Simulation summary

crystal & space group & system & method & remark & result \\
\hline
NiPtSi$_{2}$Ti$_{2}$ & R3m & - & DFT-PBEsol & - & shear modulus (Hill average) 82.54 GPa; Young's modulus (Hill average) 213.8 GPa; elastic constant C11 287.4 GPa; elastic constant C12 121.5 GPa; elastic constant C13 109.6 GPa; elastic constant C33 310.7 GPa \\
PdTe$_{2}$ & Pa$\bar{3}$ & - & PET-MAD-S 1.6 (machine-learned potential) & - & shear modulus (Hill average) 15.60 GPa; Young's modulus (Hill average) 43.40 GPa; elastic constant C11 83.67 GPa; elastic constant C12 57.61 GPa; elastic constant C44 17.60 GPa; Poisson's ratio (Hill average) 0.391 \\
AsC$_{2}$Mn$_{4}$Sn & P$\bar{6}$m2 & - & DFT-PBEsol & not the ground state & shear modulus (Hill average) 82.27 GPa; Young's modulus (Hill average) 215.4 GPa; elastic constant C11 304.4 GPa; elastic constant C12 135.4 GPa; elastic constant C13 135.1 GPa; elastic constant C33 276.4 GPa \\
AgAs$_{2}$K$_{5}$ & R$\bar{3}$m & - & DFT-PBEsol & - & shear modulus (Hill average) 7.88 GPa; Young's modulus (Hill average) 20.76 GPa; elastic constant C11 34.22 GPa; elastic constant C12 16.61 GPa; elastic constant C13 5.59 GPa \\
TaCr2B4 & Immm & - & MACE-MPA-0 (machine-learned potential) & - & shear modulus (Hill average) 197.2 GPa; Young's modulus (Hill average) 481.9 GPa; Poisson's ratio (Hill average) 0.222; longitudinal speed of sound in a polycrystal 7.884 km/s; transverse speed of sound in a polycrystal 4.712 km/s; elastic Debye temperature 752.9 K \\
ordered Zr$_{0.5}$Ti$_{0.5}$NiSi & R3m & lattice parameters set to ZrTiPt$_{2}$Si$_{2}$ values & DFT (r2SCAN) & - & shear modulus (Hill average) 61.17 GPa; Young's modulus (Hill average) 143.1 GPa; elastic constant C11 158.1 GPa; elastic constant C12 28.81 GPa; elastic constant C13 31.72 GPa \\
Ag$_{4}$Ba$_{2}$InSi$_{3}$ & P$\bar{4}$m2 & - & PET-OMAD-S (machine-learned potential) & - & shear modulus (Hill average) 28.05 GPa; Young's modulus (Hill average) 73.76 GPa; elastic constant C11 101.8 GPa; elastic constant C12 34.61 GPa; elastic constant C13 58.74 GPa; elastic constant C33 92.07 GPa \\
MgLu2HfO6 & R3 & - & SevenNet-l3i5 (machine-learned potential) & - & shear modulus (Hill average) 70.33 GPa; Young's modulus (Hill average) 181.4 GPa; elastic constant C11 271.9 GPa; elastic constant C12 127.4 GPa; elastic constant C13 85.04 GPa; elastic constant C33 190.0 GPa \\
La2S2Te & P-3m1 & - & DFT-PBEsol & - & shear modulus (Hill average) 24.70 GPa; Young's modulus (Hill average) 64.99 GPa; elastic constant C11 90.46 GPa; elastic constant C12 53.33 GPa; elastic constant C13 42.18 GPa \\
AuBiPbSe$_{3}$ & P2$_{1}$/m & - & PET-OMat-S (machine-learned potential) & - & shear modulus (Hill average) 8.92 GPa; Young's modulus (Hill average) 22.96 GPa; Poisson's ratio (Hill average) 0.288; longitudinal speed of sound in a polycrystal 1.919 km/s; transverse speed of sound in a polycrystal 1.047 km/s; elastic Debye temperature 113.2 K \\
AgSbSn & F$\bar{4}$3m & - & DFT (r2SCAN) & - & shear modulus (Hill average) 6.50 GPa; Young's modulus (Hill average) 18.84 GPa; elastic constant C11 87.84 GPa; elastic constant C12 50.58 GPa; elastic constant C44 2.61 GPa; Poisson's ratio (Hill average) 0.450 \\
O$_{6}$PtSiSr$_{2}$ & I4/m & - & DFT-PBEsol & - & shear modulus (Hill average) 70.27 GPa; Young's modulus (Hill average) 187.6 GPa; elastic constant C11 327.2 GPa; elastic constant C12 120.7 GPa; elastic constant C13 146.1 GPa \\
Ge$_{4}$NiPd$_{3}$ & Pm & - & SevenNet-l3i5 (machine-learned potential) & - & shear modulus (Hill average) 25.71 GPa; Young's modulus (Hill average) 72.08 GPa; Poisson's ratio (Hill average) 0.402; longitudinal speed of sound in a polycrystal 4.241 km/s; transverse speed of sound in a polycrystal 1.717 km/s; elastic Debye temperature 230.2 K \\
Al$_{3}$Co$_{6}$Hf$_{2}$Mo & P4/mmm & - & MACE-MPA-0 (machine-learned potential) & doubtful: it relaxed to a cell whose proportions differ from the given one's by over 8% & shear modulus (Hill average) 74.42 GPa; Young's modulus (Hill average) 197.3 GPa; elastic constant C11 271.7 GPa; elastic constant C12 116.5 GPa; elastic constant C13 166.4 GPa; elastic constant C33 261.3 GPa \\
Sc3AuGa3Ge2 & P-62m & on the lattice of Sc3NiGa3Ge2 & MACE-MPA-0 (machine-learned potential) & - & shear modulus (Hill average) 48.93 GPa; Young's modulus (Hill average) 131.8 GPa; elastic constant C11 190.2 GPa; elastic constant C12 124.7 GPa; elastic constant C13 113.8 GPa; elastic constant C33 210.6 GPa \\
MoPdPt & Cmmm & - & PET-OMat-S (machine-learned potential) & - & shear modulus (Hill average) 92.53 GPa; Young's modulus (Hill average) 242.0 GPa; Poisson's ratio (Hill average) 0.308; longitudinal speed of sound in a polycrystal 4.821 km/s; transverse speed of sound in a polycrystal 2.540 km/s; elastic Debye temperature 340.3 K \\